Calculations on the etch step (*Si)2(*SiH)SiF + HF(g) + HF(g) → (*Si)(*SiH)SiF2 + *SiH + HF(g) (HF breaking the Si-Si back bond, with a second HF as the proton's relay) on Si(100) 2×1 with both atoms of every dimer bearing one H (1.18 nm² surface cell) with HSE06-D3(BJ)//r2SCAN+rVV10 (remark: not checked against measurements) yield a pre-reaction coadsorption energy of both molecules, negative when bound of -0.69 eV, a ΔE (separated reactants → separated products) of -0.64 eV, an energy change from the separated reactants to the products as adsorbed, desorption not included of -0.88 eV and a reaction energy of the product desorption step of 0.24 eV.
Calculations on the etch step (*O)SiF3 + HF(g) + H2O(g) → *OH + H2O(g) + SiF4(g) (HF breaking the last Si-O back bond, with H2O as the proton's relay; once the site has reacted with 2 HF) on amorphous SiO2 with an OH coverage of 4.1 nm⁻² (initial bond lengths at one Si site: Si–F 1.57, 1.57, 1.57 Å, Si–O 1.59 Å, cell area 1.45 nm²) with ωB97M-V//r2SCAN+rVV10 (remark: not checked against measurements; one patch of a glass that a learned potential made; one site of one small amorphous model; the surface is metastable, as it has a lower form) yield a pre-reaction coadsorption energy of both molecules, negative when bound of -1.34 eV, a ΔE (separated reactants → separated products) of -0.04 eV, an energy of the separated products relative to the separated reactants, at the most favourable site found of -0.11 eV, an energy change from the separated reactants to the products as adsorbed, desorption not included of -0.99 eV and a desorption energy (E_des) of both product molecules of 0.95 eV.